(C4H8O2)(Br2) (C2/m) was studied in r²SCAN+D4, where its density ρ equals 2.35 g/cm^3 and its formation energy with respect to competing phases equals 254 meV per atom.
Within r²SCAN+rVV10, Ac2Ba2RaSb2Se2S (No. 160) is found to have a density ρ of 6.18 g/cm^3 and a cohesive energy of 4.75 eV atom⁻¹.
NbBeLiO3 (No. 156) (without spin polarization) was studied in r2SCAN, where its density ρ equals 4.76 g/cm^3 and its cohesive energy equals 6.02 eV atom⁻¹.
Within PBE, Ta6Mg3O11 (No. 164) is found to have a density ρ of 9.17 g/cm^3, a formation energy with respect to competing phases of 19 meV per atom and a cohesive energy of 6.81 eV atom⁻¹.
Within r²SCAN+U, 9R-MnBaO3 is found to have a density ρ of 6.15 g/cm^3 and a formation energy with respect to competing phases of -27 meV per atom. In the lab, MnBaO3 (β, hexagonal, P63/mmc) shows a density of 6.11 g/cm³ (X-ray density).
Within r²SCAN+U, V2CoLiO7 (No. 5) is found to have a density ρ of 3.83 g/cm^3 and a formation energy with respect to competing phases of 26 meV per atom.
Within r2SCAN, ScB (No. 221) is found to have a density ρ of 3.55 g/cm^3, a formation energy with respect to competing phases of 664 meV per atom, a cohesive energy of 5.12 eV atom⁻¹ and a N(EF) of 0.22 per eV per atom.
Within r2SCAN, Hg3Te2I2 (I213) is found to have a density ρ of 7.08 g/cm^3, a formation energy with respect to competing phases of -44 meV per atom and a cohesive energy of 1.52 eV atom⁻¹. Measurements on Hg3Te2I2 (monoclinic, C2/c) find a density of 7.508 g/cm³ (calculated from X-ray cell).